Calculated properties

## free-standing (100) slab of polar orthorhombic (Pca21) HfO<sub>2</sub> with 6 cation layers, polarization along c, 1×2 supercell, unpassivated, 1 Zr on Hf sites per 51 Å², in the surface cation layer
r2SCAN+rVV10 results
remark: not checked against measurements
solution energy (taking up monoclinic ZrO2 and giving off monoclinic HfO2): -0.168 eV per Zr
change on doping in the vacuum-level step (face near the dopants minus far face): -0.06 eV